DFT results

* Mg bulk diffusion in Mo (bcc): r2SCAN meta-GGA (remark: this method missed its lab check) migration energy of the Mg–vacancy pair on Mo sites 1.40 eV